DFT results

KSnBr3 in Pnma by HSEsol -> enthalpy of formation -1.25 eV/atom
Cs2Rb7I9 (cesium rubidium iodide) in Amm2 by r2SCAN meta-GGA -> mean atomic volume 58.0 Å³/atom
BiGeTe3 in R-3 by r2SCAN+rVV10 -> shear elastic modulus 14 GPa, Young's modulus 35 GPa
CrOF in I4/m by r2SCAN+rVV10 -> mean atomic volume 12.6 Å³/atom
KAs3O4Cl2 in P1 by r2SCANh -> calculated minimum direct energy gap 5.01 eV, crystal density 2.86 g/cm³, ΔE vs. competing phases 39 meV per atom
GdScSi in I4/mmm by r2SCAN meta-GGA -> bulk modulus 76 GPa
CsTlF4 (cesium thallium fluoride) in P21/c by HSE06 hybrid DFT -> calculated VBM–CBM gap 4.48 eV
Rb2AlTi2BO8 in P3 by r2SCAN meta-GGA -> mean atomic volume 15.8 Å³/atom
Cs2GeClF5 in I4mm by r2SCAN+rVV10 -> mean atomic volume 20.7 Å³/atom
ZrCl3 (zirconium chloride) in Pnma by r2SCAN+D4 -> enthalpy of formation -1.96 eV/atom; vs experimental value: ZrCl3 (phase not stated): formation enthalpy = -171 kcal/mol (298 K)
K2CaSnO4 (potassium calcium tin oxide) in P2/m by G0W0@r2SCAN, before the exciton -> calculated G0W0 band gap without excitonic effects 4.37 eV
CsCu2IBr2 in Pm by r2SCAN+rVV10 -> crystal density 5.07 g/cm³, cohesive energy (E_coh) 3.13 eV/atom
Rb2AgCuF6 (rubidium silver copper fluoride) in P4/mbm by r2SCAN meta-GGA -> net magnetization 0.00 μB per atom
Cs2BiInBr6 (cesium bismuth indium bromide) in I4/m by r2SCAN meta-GGA -> enthalpy of formation -1.36 eV/atom
CoMoF6 (cobalt molybdenum fluoride) in R-3 by r2SCAN+U (remark: the magnetic order is undecided) -> net magnetization 0.12 μB per atom
SmMgTl in P-62m by DFT (PBE) -> bulk modulus 52 GPa
B2H6 in Cmce by r2SCAN+D4 -> calculated VBM–CBM gap 4.79 eV
VSbO4 in Cmmm, start: HSE06 by G0W0@HSE06 -> Eg (G0W0/HSE06) 3.09 eV, G0W0/HSE06 lowest spin-allowed direct bandgap 3.19 eV, energy separation between spin-up and spin-down conduction band minima from one-shot GW on HSE06 0.00 eV, valence band edge spin splitting (HSE06+G0W0) 0.00 eV
CuCoMnF6 (copper cobalt manganese fluoride) in Pc by r2SCAN+U -> enthalpy of formation -2.37 eV/atom
Te2SO7 in Pmn21 by r2SCAN meta-GGA -> crystal density 4.48 g/cm³, ΔE vs. competing phases -51 meV per atom, cohesive energy (E_coh) 3.95 eV/atom; vs experimental value: density = 4.61 g/cm³ (calculated from X-ray cell)
Gd3HgB (gadolinium mercury boride) in Pm-3m by r2SCAN meta-GGA -> bulk modulus 56 GPa
ordered MgSe0.5S0.5 in R-3m by r2SCAN meta-GGA -> net magnetization 0.00 μB per atom
V2O3 (vanadium oxide) in C2/m by r2SCAN+U -> enthalpy of formation -2.35 eV/atom; vs experimental value: V2O3 (R-3c): formation enthalpy = -1219.4 kJ/mol, or -2.5276 eV/atom (298 K)
NaAg(NO2)2 in C2/m by r2SCAN meta-GGA -> enthalpy of formation -0.54 eV/atom
SrY2H6 (strontium yttrium hydride) in P-3m1 by r2SCAN meta-GGA -> mean atomic volume 13.0 Å³/atom
CaOsN2 in R-3m by r2SCAN+rVV10 -> enthalpy of formation -0.39 eV/atom
CsAg2I2Cl in P4/mmm by r2SCAN meta-GGA -> r2SCAN-calculated ε_inf 4.06
Fe2Al3S7 (iron aluminum sulfide) in P1 by r2SCAN+rVV10 -> highest magnetic moment on any atom 3.52 Bohr magnetons, magnetization 0.05 T, energy change from FM to the most stable non-FM ordering -83 meV per magnetic atom
KCu3O4 (potassium copper oxide) in P4/mmm by r2SCAN meta-GGA -> net magnetization 0.00 μB per atom
Mn3SiN4 in I-4m2 by r2SCAN meta-GGA -> net magnetization 0.00 μB per atom
LaOsBN in P4/nmm by DFT (PBE) -> enthalpy of formation -0.84 eV/atom
CeNi3Al6 intermetallic in P6/mmm by r2SCAN meta-GGA -> mean atomic volume 15.1 Å³/atom